With DFT (r2SCAN), we obtain for Mo2Ta5 (C2/m, monoclinic) a mean Bader basin volume (Ta) of 16.9 Å³ and a mean Bader basin volume (Mo) of 18.1 Å³.
With DFT (r2SCAN), we obtain for Mg2Ti4CN (P-3m1) a mean Bader basin volume (Mg) of 9.8 Å³, a mean Bader basin volume (Ti) of 17.8 Å³, a mean Bader basin volume (C) of 17.3 Å³ and a mean Bader basin volume (N) of 12.1 Å³.
Calculations on WScB2 (P2/c, monoclinic) with DFT (r2SCAN) yield a mean Bader basin volume (Sc) of 9.1 Å³, a mean Bader basin volume (W) of 15.8 Å³ and a mean Bader basin volume (B) of 9.9 Å³.
With r2SCAN+rVV10, we obtain for Ca3Cu2Sn2P4 (P-3m1) a mean Bader basin volume (Ca) of 13.3 Å³, a mean Bader basin volume (Cu) of 15.7 Å³, a mean Bader basin volume (Sn) of 28.5 Å³ and a mean Bader basin volume (P) of 27.3 Å³.
Calculations on Ru3W (P-6m2, hexagonal) with DFT (r2SCAN) yield a mean Bader basin volume (W) of 14.0 Å³ and a mean Bader basin volume (Ru) of 14.2 Å³.
Calculations on SeCl3AsF6 (P2_1/c, monoclinic) with r2SCAN+rVV10 yield a mean Bader basin volume (As) of 5.0 Å³, a mean Bader basin volume (Se) of 15.3 Å³, a mean Bader basin volume (Cl) of 29.4 Å³ and a mean Bader basin volume (F) of 14.9 Å³.
With r2SCAN+rVV10, we obtain for C13H17BrN2O (P2_1, monoclinic) a mean Bader basin volume (C) of 9.2 Å³, a mean Bader basin volume (H) of 6.4 Å³, a mean Bader basin volume (O) of 14.3 Å³, a mean Bader basin volume (N) of 13.4 Å³ and a mean Bader basin volume (Br) of 40.5 Å³.
Calculations on Ga5Rh6Co (Immm, orthorhombic) with DFT (r2SCAN) yield a mean Bader basin volume (Co) of 10.5 Å³, a mean Bader basin volume (Rh) of 16.1 Å³ and a mean Bader basin volume (Ga) of 10.7 Å³.